Computed values

r2SCAN meta-GGA gives the (112̄1) Mn₃N surface (space group P6₃22, no. 182) (remark: on (11−21), with the saddle 0.22 eV below the gas) a r²SCAN barrier height E_b for dissociative chemisorption of gaseous N₂ of 0.00 eV.
r2SCAN meta-GGA predicts that the (101) ZnNiLa surface (space group Pnma, no. 62) (remark: on (101), with the saddle 0.55 eV below the gas) has a r²SCAN barrier height E_b for dissociative chemisorption of gaseous N₂ of 0.00 eV.
r2SCAN meta-GGA predicts that the (311) Al₂Ru₃Sc surface (space group Cmmm, no. 65) (remark: on (311), with the saddle 0.05 eV below the gas) has a r²SCAN barrier height E_b for dissociative chemisorption of gaseous N₂ of 0.00 eV.
r2SCAN meta-GGA gives the (191) Ga₂Ru₅Zr₂ surface (space group Cmcm, no. 63) (remark: on (191), next to Ru and Zr) a r²SCAN barrier height E_b for dissociative chemisorption of gaseous N₂ of 0.22 eV, an activation barrier E_a for N₂(ads) dissociation calculated with the r2SCAN functional of 1.70 eV, a r2SCAN TS energy for N₂ dissociation relative to the gas-phase molecule and clean surface of 0.22 eV and a final-state energy for N₂ dissociation onto adjacent sites (r2SCAN) of -1.33 eV.
r2SCAN meta-GGA predicts that the (001) Ga₄TiSc surface (space group I4̄m2, no. 119) (remark: on the Sc side of (001), next to Sc) has a r²SCAN barrier height E_b for dissociative chemisorption of gaseous N₂ of 0.03 eV.
r2SCAN meta-GGA gives the (100) TiZrGeSi₃ surface (space group C2, no. 5) (remark: on (100), next to Si, Ti and Zr) a r²SCAN barrier height E_b for dissociative chemisorption of gaseous N₂ of 0.07 eV and a final-state energy for N₂ dissociation onto adjacent sites (r2SCAN) of -1.27 eV.
r2SCAN meta-GGA gives the (001) ZnCaBa surface (space group P4/nmm, no. 129) (remark: on (001), with the saddle 0.43 eV below the gas) a r²SCAN barrier height E_b for dissociative chemisorption of gaseous N₂ of 0.00 eV.
r2SCAN meta-GGA gives the (001) Cu₂NiLa₆Ge₃ surface (space group P2₁/m, no. 11) (remark: on (001), with the saddle 1.57 eV below the gas) a r²SCAN barrier height E_b for dissociative chemisorption of gaseous N₂ of 0.00 eV.
r2SCAN meta-GGA predicts that the (0001) Zn₇CuLi₂₄P₄ surface (space group P3m1, no. 156) (remark: on the first side of (0001), with the saddle 0.09 eV below the gas) has a r²SCAN barrier height E_b for dissociative chemisorption of gaseous N₂ of 0.00 eV.
r2SCAN meta-GGA predicts that the (100) surface of Sr5In (space group P21/c) (remark: on (100), with the saddle 0.19 eV below the gas) has a r²SCAN barrier height E_b for dissociative chemisorption of gaseous N₂ of 0.00 eV.
r2SCAN meta-GGA predicts that the (0001) Ga₄YCa surface (space group P6/mmm, no. 191) (remark: on the Ca side of (0001), next to Ca and Ga) has a r²SCAN barrier height E_b for dissociative chemisorption of gaseous N₂ of 0.46 eV, an activation barrier E_a for N₂(ads) dissociation calculated with the r2SCAN functional of 1.51 eV, a r2SCAN TS energy for N₂ dissociation relative to the gas-phase molecule and clean surface of 0.46 eV and a final-state energy for N₂ dissociation onto adjacent sites (r2SCAN) of -1.19 eV.
r2SCAN meta-GGA gives the (110) Mg₄YbLi₄ surface (space group I4/mmm, no. 139) (remark: on (110), next to Li and Mg) a r²SCAN barrier height E_b for dissociative chemisorption of gaseous N₂ of 0.04 eV.
r2SCAN meta-GGA predicts that the (010) surface of ThSi (space group Cmcm) (remark: on (010)) has a r²SCAN barrier height E_b for dissociative chemisorption of gaseous N₂ of 0.00 eV.
r2SCAN meta-GGA predicts that the (001) ordered YGe₀.₅Si₀.₅ surface (space group P2₁/m, no. 11) (remark: on (001), with the saddle 0.75 eV below the gas) has a r²SCAN barrier height E_b for dissociative chemisorption of gaseous N₂ of 0.00 eV.
r2SCAN meta-GGA gives the (001) surface of CaThSi2 (space group C2/c) (remark: on (001)) a r²SCAN barrier height E_b for dissociative chemisorption of gaseous N₂ of 0.00 eV.
r2SCAN meta-GGA predicts that the (010) Y₂Si₃ surface (space group Cmcm, no. 63) (remark: on (010), next to Si and Y) has a r²SCAN barrier height E_b for dissociative chemisorption of gaseous N₂ of 0.20 eV, an activation barrier E_a for N₂(ads) dissociation calculated with the r2SCAN functional of 0.93 eV, a r2SCAN TS energy for N₂ dissociation relative to the gas-phase molecule and clean surface of 0.20 eV and a final-state energy for N₂ dissociation onto adjacent sites (r2SCAN) of -1.48 eV.